Calculated properties

| compound | space group | system | theory | remark | E_form [eV] |
|---|---|---|---|---|---|
| hexagonal HfAuAl | #194 | V_Al^{×}, 36-atom cell, from the pure elements | BEEF-vdW | doubtful: it includes the strain energy of another functional's geometry | 1.68 |
| tetragonal Sr2CaPd4Sb3 | #115 | V_Pd^{×} (site 3 of 3), 30-atom cell, from the pure elements | DFT (PBEsol) | - | 0.84 |
| Ta3Si2 | P4/mbm | neutral Si vacancy, 30-atom cell, Si-rich | DFT (PBEsol) | - | 2.00 |
| monoclinic Ti3V2C5 | #12 | Vac_C^{×} (site 2 of 3), 30-atom cell, from the pure elements | DFT (PBEsol) | - | 0.08 |
| PdSnSe4 | - | Se_Sn^{×} in a sheet, 36-atom cell, from the pure elements | MS-B86bl | doubtful: it includes the strain energy of another functional's geometry | 1.84 |
| Cs2SrSn2Se4 | C2/m | neutral Se vacancy (3-fold site), 27-atom cell, from the pure elements | hybrid DFT (HSE06) | - | 2.70 |
| cubic LaInF6 | #225 | La_In^{×}, 32-atom cell, from the pure elements | DFT (PBEsol) | - | -4.93 |
| MgHgZn3Te5 | Cm | neutral Mg-on-Zn antisite (site 2 of 3), 30-atom cell, from the pure elements | DFT (r2SCAN) | - | -1.00 |